{"formula": "Mg4CuGa intermetallic", "sg": "C2/c", "case": "neutral interstitial Mg (Mg_i), 24-atom cell, from the pure elements", "xc": "HSE", "remark": "doubtful: it includes the strain energy of another functional's geometry", "E_form [eV]": 1.08}
{"formula": "Li4HF3", "sg": "Pm-3m", "case": "substitutional O impurity at the F site (OF), 1 in 12", "xc": "TASK", "net magnetic moment of the simulation cell (spin only) [μB]": 0.999, "largest local magnetic moment (spin contribution) [μB]": 0.540}
{"formula": "Rb3K5Pd4S4Se4", "sg": "P1", "xc": "HSE", "calculated bandgap energy [eV]": 2.05}
{"formula": "barium gold tin germanide (Ba2Au3Sn4Ge)", "sg": "P-4m2", "case": "neutral Sn-site vacancy (VSn) (site 2 of 3), 30-atom cell, from the pure elements", "xc": "DFT-LDA", "remark": "doubtful: it includes the strain energy of another functional's geometry", "E_form [eV]": 1.50}